DFT results

Compound & Symmetry & Case & Method & Result \\
\hline
TiNiCu₄Al₂ & Pmmm, no. 47 & Ni_Ti⁰ center, 32-atom cell, from the pure elements & r²SCAN+rVV10 & formation enthalpy 0.20 eV \\
Sc₄GeO₈ & C2/m, no. 12 & (1 0 0) surface, 15.1 Å film & HSEsol & conduction band minimum below the vacuum level 4.42 eV \\